Calculated properties

Crystal & Space group & Case & Theory & Remark & Result \\
\hline
ThP2O7 & P-1 & - & DFT (r2SCAN) & - & volume 17.2 Å³/atom \\
Fe-Co compound FeCo2 & I4/mmm & - & DFT (r2SCAN) & - & volume 11.2 Å³/atom \\
Bi3AsO6 & P-1 & - & a learned potential, on slabs that it relaxed and DFT didn't & - & mean surface energy of the equilibrium shape, from slabs that a learned potential relaxed and DFT didn't 0.34 J/m²; share of the equilibrium shape on its main form of face, from slabs that a learned potential relaxed and DFT didn't 31 %; flatness of the equilibrium shape, from slabs that a learned potential relaxed and DFT didn't 1.27; elongation of the equilibrium shape, from slabs that a learned potential relaxed and DFT didn't 2.1; sphericity of the equilibrium shape, from slabs that a learned potential relaxed and DFT didn't 0.80 \\
Mg6CoO7 (magnesium cobalt oxide) & R-3 & - & hybrid DFT (HSE06) & without LO-TO splitting & top optical phonon 570 cm-1 \\
Mg-Au compound MgAu2 & I4/mmm & - & DFT (r2SCAN) & - & volume 17.6 Å³/atom \\
Zn2FeInO5 (zinc iron indium oxide) & P6_3/mmc & ion: H, by: interstitial, directions: 1 & HSE06 (on a learned potential's structures, which DFT didn't relax again where its forces were small, with any size correction from that potential's own relaxations, and in HSE06's lattice) & - & migration barrier for interstitial H along the easiest path, by HSE06 0.63 eV \\
Ba2SrSiO5 & I4/mcm & (112)-oriented surface & DFT (r2SCAN) & perhaps lowered by a distortion & surface energy 0.71 J/m2 \\
Sr2MgCrO6 (strontium magnesium chromium oxide) & Fm-3m & - & r²SCAN+U & - & density 5.03 g/cm³; energy above competing phases 109 meV/atom \\
Cs2Au2TiTe4 & P42/mcm & - & hybrid DFT (HSE06) & - & calculated least direct gap 1.79 eV \\
Rb8Hg2In5VTe16 & P-42m & interstitial Cu & r²SCAN+rVV10 & - & binding energy of one added Cu atom 0.07 eV; volume that one added Cu atom takes up 5.3 Å³; change of the cell's net moment with one Cu atom added 1 μB \\
K-Au compound K3Au & Pnma & - & r²SCAN+rVV10 & - & volume 44.9 Å³/atom \\
Na4Ga3Ge3O12(OH) & Cc & - & DFT (r2SCAN) & - & depth of the self-trapped hole's level 3.05 eV; hole self-trapping energy 1.54 eV \\
MgNb2Se4 & Pbcn & - & DFT (r2SCAN) & - & energy of formation -1.13 eV/atom \\
ordered NaGe0.5Si0.5S2 & Pmn2_1 & - & hybrid DFT (HSE06) & - & volume 24.1 Å³/atom \\
Li-Rh-In compound LiRh5In6 & Pmmn & (001)-oriented surface & DFT (r2SCAN) & on (001), next to Rh & energy of H2's fragments side by side in r2SCAN -0.84 eV \\
HgSb2O6 & P-31m & start: r²SCAN & G0W0 from r²SCAN & - & least direct gap by G0W0 from r2SCAN 3.27 eV; excess of the least direct gap over the band gap by G0W0 from r2SCAN 0.73 eV \\